{"formula": "Ca₄O₅Sr", "sg": "C2/m, no. 12", "case": "-1.6% biaxial strain in the (001) plane", "xc": "MACE-MPA-0 (machine-learned potential)", "strain energy [meV atom⁻¹]": 5.471, "mean in-plane normal stress in the tension-positive convention [GPa]": -3.801}
{"formula": "BaZrO₃ (barium zirconate)", "sg": "I4/mcm, no. 140", "case": "+1.5% shear strain between [110] and [001]", "xc": "r2SCAN", "strain energy [meV atom⁻¹]": 0.922, "τ [GPa]": 1.334}
{"formula": "Pb₅SrTe₆", "sg": "C2/m, no. 12", "case": "+4.5% biaxial strain in the (010) plane, other dimensions held", "xc": "PBEsol", "strain energy [meV atom⁻¹]": 38.44, "mean in-plane normal stress in the tension-positive convention [GPa]": 3.615}
{"formula": "wolframite InTaO4", "sg": "P2/c", "case": "+1% uniaxial strain along [010], other dimensions held", "xc": "r2SCAN", "strain energy [meV atom⁻¹]": 0.988, "uniaxial stress (+ tensile, − compressive) [GPa]": 2.599}
{"formula": "PSc₄Se₃", "sg": "Pm3̄m, no. 221", "case": "-1% biaxial strain in the (111) plane", "xc": "WC", "strain energy [meV atom⁻¹]": 1.825, "mean in-plane normal stress in the tension-positive convention [GPa]": -1.438}
{"formula": "AsCl₅Fr₂", "sg": "I4mm, no. 107", "case": "+1.5% biaxial strain in the (001) plane, other dimensions held", "xc": "r²SCAN+SOC", "strain energy [meV atom⁻¹]": 1.089, "mean in-plane normal stress in the tension-positive convention [GPa]": 0.304}
{"formula": "MnPbPd₂", "sg": "Fm3̄m, no. 225", "case": "+2.4% biaxial strain in the (001) plane", "xc": "AM05", "remark": "doubtful", "strain energy [meV atom⁻¹]": 2.712}
{"formula": "In₂Te₅ (diindium pentatelluride)", "sg": "I4/m, no. 87", "case": "-1.5% biaxial strain in the (001) plane", "xc": "PET-OMAD-S (machine-learned potential)", "strain energy [meV atom⁻¹]": 2.399, "mean in-plane normal stress in the tension-positive convention [GPa]": -0.832}